Computed values

| Formula | System | Functional | Remark | Core-level Cu 2p3/2 binding energy (from the Fermi level, calibrated to one measured line) [eV] | Core-level Cu 2p3/2 binding-energy shift (relative to the substrate's own line) [eV] | Initial-state part of the Cu 2p3/2 shift (relative to the substrate's own line) [eV] | Final-state (screening) part of the Cu 2p3/2 shift (relative to the substrate's own line) [eV] |
|---|---|---|---|---|---|---|---|
| bare (111)-oriented copper surface | surface Cu atom (bonded to 9 Cu, and to C of the adsorbate; 0.1 Å above the adsorbate-free surface's top heavy atom; one of 6 alike) beside the adsorbed product of the step Co(C5H5)(CO)* → Co(C5H5)* + CO* (earlier: CoCp(CO)2 dissociates at its bond to CO), coverage = 1.14/nm2 | r2SCAN ΔSCF on r2SCAN+rVV10 geometries | its lab check passed, but had no case like this; may be in another magnetic state; the product may have lower forms | 933.01 | 0.21 | 0.28 | -0.07 |